1. biaxially strained (−3.0%) clean Si(001)-(2×1), reaction GeH4(g) → GeH3* + H* (dissociative adsorption) at the two atoms of one dimer (bare Si and bare Si), 2.22 nm² supercell: transition-state theory on rev-vdW-DF2//r2SCAN+rVV10 (remark: r2SCAN+rVV10 missed its lab check on barriers) log k (base 10, s⁻¹) referenced to the adsorbed state, T = 800 °C 10.2, log k (base 10, s⁻¹) referenced to the adsorbed state, T = 1000 °C 10.5
2. InGaZnO4 in a low-density amorphous state at 5.53 g/cm³, O atom (bonded to 1 Ga and 3 Zn; 3.05 Å from the defect) at an O vacancy holding two H (charge 0; as two H on metals; the missing O was bonded to 1 In and 2 Ga; nearest metals Ga at 1.6 Å, In at 2.2 Å, Ga at 2.5 Å, Zn at 2.9 Å and Ga at 3.6 Å): r²SCAN (remark: such values missed their lab check; a learned potential made the glass) ¹⁷O quadrupolar coupling constant C_Q -1.46 MHz, EFG tensor asymmetry 0.84
3. 2H-AlN, lithium dopant on an aluminum site (LiAl), in the q = -2 charge state: HSE06 Li self-force constant along the softest principal axis 5.3 eV/Å², on-site IFC of Li (intermediate axis) 6.3 eV/Å², on-site force constant of Li along the stiffest direction 6.3 eV/Å²
4. monoanion [Ti(HPO4)(OH)3(H2O)2]⁻ in water solution, distorted octahedral, singlet, ligand bound by 1 phosphoryl O, protonated at phosphoryl O; ligand, in any protonation state: phosphate: ωB97M-V/SMD//B3LYP-D4 with no outer waters Wiberg bond order from Ti to the ligand's phosphoryl O 0.60, lowest Ti–OH Wiberg bond index 0.90, WBI_max(Ti–OH) 0.95, lowest Ti–OH2 Wiberg bond index 0.25, largest Ti–O(water) Wiberg bond index 0.27
5. bare Cu(111) surface, MoO2Cl2 adsorbed, surface cell area 0.88 nm²: transition-state theory on optB88-vdW//r2SCAN+rVV10 (remark: not checked against measurements) Arrhenius parameter E_a of molecular desorption at 250 °C 0.83 eV, log10 of the rate coefficient for molecular desorption in s⁻¹ at 150 °C 6.8, log10 of the rate coefficient for molecular desorption in s⁻¹ at 250 °C 8.7, log10 of the rate coefficient for molecular desorption in s⁻¹ at 350 °C 10.0, log10 of the rate coefficient for molecular desorption in s⁻¹ at 450 °C 10.8
6. polar orthorhombic HfO2 [No. 29], hydrogen-hydrogen pair (H_{i}–H_{i}), ground-state structure at each charge state q: r²SCAN (remark: not checked against measurements) defect relaxation volume for q = 0 5.5 Å3, slope of the defect formation energy versus biaxial strain in the (001) plane (tensile positive) for charge state 0 -126 meV/%, dE_f/dε (uniaxial stress ∥ [100], tensile ε > 0, q = 0) -33 meV/%
7. bare Ru(0001) surface, band of the torsion of CH3 bonded to three Ru (one mode per cell) at the reacting site before the step Me* + H* → CH4 (earlier: CH4 dissociates at a bond to H), 1.0 nm² surface cell: GGA-PBEsol (remark: not checked against measurements) I_IR per cell (E ⊥ surface) 0.0 km/mol
8. Re substituting for Mo at the Σ5 (310)[001] symmetric tilt grain boundary in bcc Mo, coverage of 1 Re per 0.31 nm² of grain boundary, strained in tension perpendicular to the boundary at 0 K without Poisson contraction, 52-site bicrystal supercell with a smallest lateral dimension of 5.2 Å and boundaries separated by 13 Å: r²SCAN (remark: not checked against measurements; usually a few % past an instability) ideal tensile strength (ITS, max. normal stress) 27.8 GPa
9. NH2/NH-terminated amorphous Si3N4 (4.3 NH2/nm², 4.3 NH/nm²), reaction [C5H7O2]* + Hf(NO3)4 → NO3* + [C5H7O2]Hf(NO3)3 at a full inhibitor layer of acetylacetone (enol) (bound by Hacac + NH2* → C5H7O2* + NH3; 3.4 per nm²), surface cell area 1.16 nm²: ωB97M-V//r2SCAN+rVV10 (remark: not checked against measurements; its edge-sharing tetrahedra may be unusually reactive; one patch of a glass that a learned potential made; the slab has a lower form) ΔE, separated reactants → adsorbed products -0.57 eV, overall energy change of reaction from isolated reactants to isolated products -0.45 eV
10. an O vacancy in amorphous In-Ga oxide (In:Ga = 1:2): DD-PBE0 (remark: a learned potential made the glass; not checked against measurements) sample-to-sample standard deviation of the long-range migration barrier out of the deepest site, charge state +2 0.36 eV
11. alpha-quartz SiO2 [No. 154], boron dopant on a silicon site (BSi), charge 0, spin 1/2, about C1 symmetry, nucleus: Si with 4 O at 1.61 to 1.62 Å, 3.54 Å from the atom with the most spin: PBEsol on HSE06 geometries (remark: the isotropic part lacks core polarization) A_iso(²⁹Si) 2.59 MHz, ²⁹Si dipolar hyperfine coupling T (A∥ = a_iso + 2T) -0.51 MHz
12. amorphous 1:1:2 indium-gallium-zinc oxide, Zn atom (neighbours O at 1.87, 1.90 and 1.96 Å; nearest metal In at 2.80 Å; 2.21 Å from the defect) at an O vacancy holding one H (charge 0; as H on metal; the missing O was bonded to 2 Ga and 1 Zn; nearest metals In at 1.9 Å, Zn at 2.2 Å, Ga at 2.7 Å, In at 3.0 Å and Ga at 3.1 Å): HSE06 on r2SCAN geometries (remark: not checked against measurements; a learned potential made the glass; it may ionize in a larger cell; the isotropic part lacks core polarization; this form is never the stable one in HSE06) A_iso(⁶⁷Zn) 56.6 MHz, smallest-magnitude ⁶⁷Zn A-tensor principal component 50.7 MHz, intermediate-magnitude principal component of the zinc-67 hyperfine interaction 52.4 MHz, ⁶⁷Zn hyperfine tensor eigenvalue of greatest magnitude 66.7 MHz
13. HfN [No. 225], randomly placed Al atoms on Hf sites, 24% of Hf sites, equivalent to 12.0 per 100 total lattice sites: GGA-PBEsol shortest Al–Al distance 2.94 Å, minimum Al–Hf nearest-neighbor distance 3.03 Å, minimum Al–N nearest-neighbor distance 2.01 Å, shortest Hf–Hf distance 3.05 Å, minimum Hf–N nearest-neighbor distance 2.17 Å, shortest N–N distance 2.77 Å
14. splitting of an AlO adsorbate into aluminum and oxygen adatoms on the RuAl(100) face terminated by its aluminum layer: rev-vdW-DF2 (remark: this method missed its lab check) reaction barrier measured from the adsorbed reactant 1.21 eV
15. non-crystalline HfSiO4, reaction Si-O + H2O → Si-OH + H-O of one molecule with one Si-O bond, for one representative 1.62 Å Si–O bond, attacked Si coordinated by 4 O, leaving O by 2 Si, Si–O–Si angle 140°: r2SCAN+rVV10 (remark: a learned potential made the glass; other bonds change too) ZPE(pre-reaction complex) − ZPE(free molecule) − ZPE(empty glass) 0.12 eV, zero-point vibrational energy correction to the reaction energy (isolated molecule and bare glass as reactants) 0.12 eV
16. LaAuAl [No. 62], crystal structure from r²SCAN, cell edges b, c, a in order of increasing length: r2SCAN + spin-orbit coupling + Boltzmann transport with a constant mean free path (remark: the same calculation in r2SCAN missed its lab check) ordinary Hall coefficient for B ∥ a and ω_cτ ≪ 1 at 295 K (R_H < 0 for electrons) 2.04 ×10⁻¹⁰ m³/C, 295 K ordinary Hall coeff. (low field, B along b, − for electrons, + for holes) -0.457 ×10⁻¹⁰ m³/C, R_H (ordinary, B → 0, B ∥ c, T = 295 K, negative if electron-like) 3.75 ×10⁻¹⁰ m³/C, ordinary ⟨R_H⟩ (295 K, B → 0, orientation average) 1.78 ×10⁻¹⁰ m³/C